Simulation summary

When Ni₄TiGeO₈ (No. 8) is calculated with r2SCAN+U with the gap of HSE06, with independent particles, the film extinction coefficient at 365 nm is 0.10 and the real part of the film's complex refractive index at 365 nm is 2.43. When La3Cu2In3 (C2/m) is calculated with r2SCAN, with independent particles, the film extinction coefficient at 365 nm is 2.29 and the real part of the film's complex refractive index at 365 nm is 2.05. We ran r2SCAN, with independent particles on Sc₄SnS₂ (No. 63) and found that its film extinction coefficient at 365 nm is 2.00 and its real part of the film's complex refractive index at 365 nm is 2.12. When Gd₃Ni₇B₂ (No. 194) is calculated with r2SCAN, with independent particles, the film extinction coefficient at 365 nm is 2.80 and the real part of the film's complex refractive index at 365 nm is 2.30. We ran r2SCAN, with independent particles on SmAuSb₂ (No. 129) and found that its film extinction coefficient at 365 nm is 3.08 and its real part of the film's complex refractive index at 365 nm is 2.24. We ran r2SCAN, with independent particles on Sc₅Rh₂In₄ (No. 55) and found that its film extinction coefficient at 365 nm is 2.46 and its real part of the film's complex refractive index at 365 nm is 2.38. When LaSbTe (No. 129) is calculated with r2SCAN+rVV10, with independent particles, the film extinction coefficient at 365 nm is 1.99 and the real part of the film's complex refractive index at 365 nm is 3.08. When Ta₂NbPt₃ (No. 51) is calculated with r2SCAN, with independent particles, the film extinction coefficient at 365 nm is 2.57 and the real part of the film's complex refractive index at 365 nm is 2.66. We ran r2SCAN, with independent particles on Fe3GaSi2 (P6/mmm) and found that its film extinction coefficient at 365 nm is 2.00 and its real part of the film's complex refractive index at 365 nm is 2.54. When Sr₃In (No. 176) is calculated with r2SCAN, with independent particles, the film extinction coefficient at 365 nm is 1.82 and the real part of the film's complex refractive index at 365 nm is 1.15. We ran r2SCAN, with independent particles on LiMg3Ga (Cmcm) and found that its film extinction coefficient at 365 nm is 3.75 and its real part of the film's complex refractive index at 365 nm is 0.86. When Heusler Cu₂TiIn is calculated with r2SCAN, with independent particles, the film extinction coefficient at 365 nm is 2.01 and the real part of the film's complex refractive index at 365 nm is 3.83. When KBa₃Bi₄O₁₂ (No. 25) is calculated with r2SCAN, with independent particles, the film extinction coefficient at 365 nm is 0.52 and the real part of the film's complex refractive index at 365 nm is 1.92. When Sr₂Rh₇P₆ (No. 113) is calculated with r2SCAN, with independent particles, the film extinction coefficient at 365 nm is 2.31 and the real part of the film's complex refractive index at 365 nm is 2.16. When Dy₃Mg₈ (No. 166) is calculated with r2SCAN+rVV10, with independent particles, the film extinction coefficient at 365 nm is 2.91 and the real part of the film's complex refractive index at 365 nm is 1.60. When AcHf₂N₃ (No. 71) is calculated with r2SCAN, with independent particles, the film extinction coefficient at 365 nm is 1.13 and the real part of the film's complex refractive index at 365 nm is 2.27. When YRu₃B₂ (No. 191) is calculated with r2SCAN, with independent particles, the film extinction coefficient at 365 nm is 2.54 and the real part of the film's complex refractive index at 365 nm is 2.86. When V₄Mo₂O₁₃ (No. 1) is calculated with r2SCAN+U with the gap of HSE06, with independent particles, the film extinction coefficient at 365 nm is 0.50 and the real part of the film's complex refractive index at 365 nm is 2.03. When Li₄IrO₄ (No. 87) is calculated with r2SCAN with the gap of HSE06, with independent particles, the film extinction coefficient at 365 nm is 0.15 and the real part of the film's complex refractive index at 365 nm is 2.25. When Ta₃N₅ (No. 63) is calculated with r2SCAN with the gap of HSE06, with independent particles, the film extinction coefficient at 365 nm is 0.73 and the real part of the film's complex refractive index at 365 nm is 3.76. We ran r2SCAN+U with the gap of HSE06, with independent particles on RbTlTe (No. 62) and found that its film extinction coefficient at 365 nm is 1.50 and its real part of the film's complex refractive index at 365 nm is 3.49. We ran r2SCAN, with independent particles on Hf₂Zr₂O (No. 123) and found that its film extinction coefficient at 365 nm is 2.62 and its real part of the film's complex refractive index at 365 nm is 1.81. When PrTl2 (Cmmm) is calculated with r2SCAN, with independent particles, the film extinction coefficient at 365 nm is 2.75 and the real part of the film's complex refractive index at 365 nm is 1.82. When ScRuB₄ (No. 65) is calculated with r2SCAN, with independent particles, the film extinction coefficient at 365 nm is 2.40 and the real part of the film's complex refractive index at 365 nm is 2.94.